Computed values

Within r²SCAN, Ti6CuGa [P-6m2] is found to have an E_f of -0.16 eV atom⁻¹.
Y5Ni2 [C2/c] was studied in r²SCAN, where its E_f equals -0.22 eV atom⁻¹.
When IrO2 (P42/mnm) is measured, the formation enthalpy is -241.5 kJ/mol (298 K). Within r²SCAN, IrO2 [Pnma] is found to have an E_f of -0.78 eV atom⁻¹.
Within r2SCAN+U, Mg2VO3 [C2/m] is found to have an E_f of -2.74 eV atom⁻¹.
NiCo3S4 [R3m] was studied in r2SCAN+rVV10, where its E_f equals -0.42 eV atom⁻¹.
AcSbS3 [P2_12_12_1] was studied in r2SCAN+rVV10, where its E_f equals -1.43 eV atom⁻¹.
Ru2CuSn [P3] was studied in r²SCAN, where its E_f equals 0.03 eV atom⁻¹.
Within r2SCAN+U, Cu2CoScO5 [P-1] is found to have an E_f of -1.68 eV atom⁻¹.
Within r²SCAN, NbFeSi [Pnma] is found to have an E_f of -0.56 eV atom⁻¹.
Within r²SCAN, Mg2MnAl3 [Cmcm] is found to have an E_f of -0.15 eV atom⁻¹.
Cu5GaO4 [P21/m] was studied in r²SCAN, where its E_f equals -0.85 eV atom⁻¹.
Within r²SCAN, Hf3CdB4 [P-6m2] is found to have an E_f of -0.80 eV atom⁻¹.
Within GGA-PBEsol, Ca3Be2Si3 [Cmcm] is found to have an E_f of -0.37 eV atom⁻¹.
La5PbGe2O [I4/mcm] was studied in r²SCAN, where its E_f equals -1.44 eV atom⁻¹.
Within r2SCAN+rVV10, Fe2PdSb6 [P2_12_12] is found to have an E_f of -0.09 eV atom⁻¹.
Li6Mn2ON2S [Pc] was studied in r²SCAN, where its E_f equals -1.10 eV atom⁻¹.